Simulation summary

1. Ir (Fm-3m), Mo on Ir's site at the 1/2⟨110⟩ 60° dislocation, Burgers vector 1/2⟨110⟩, line along ⟨110⟩, glide plane (111), one defect per 8.1 Å of line: PBEsol distance r from the core center, most stable site 2.1 Å
2. cubic gold (Au) (Fm-3m, no. 225), Au on an interstitial site at the 90° (edge) 1/2⟨110⟩ dislocation, b = 1/2⟨110⟩, ξ ∥ ⟨112⟩, (111) glide plane, defect repeated periodically every 10.0 Å along the line: PBEsol distance r from the core center, most stable site 3.1 Å, percentage excess in Voronoi volume at its preferred site in the pristine core 3.4 %
3. GaN (P63mc), interstitial N at the threading edge (a-type) dislocation, Burgers vector 1/3⟨11-20⟩, line along [0001], glide plane (1-100), core structure: 8 ring, one defect per 10.4 Å of line: r2SCAN lowest-energy site to core center distance (q = 0) 1.4 Å, excess Voronoi volume, in the undecorated dislocation core, of the lowest-energy site for defect charge 0 7.9 %
4. cubic silicon carbide (SiC) (F-43m, no. 216), vacant C site at the C-core 30° Shockley partial dislocation, Burgers vector 1/6⟨112⟩, line along ⟨110⟩, glide plane (111), core structure: glide set, with its core atoms paired along the line, one defect per 12.3 Å of line: r2SCAN lowest-energy site to core center distance (q = +1) 0.5 Å, excess Voronoi volume, in the undecorated dislocation core, of the lowest-energy site for defect charge +1 -4.2 %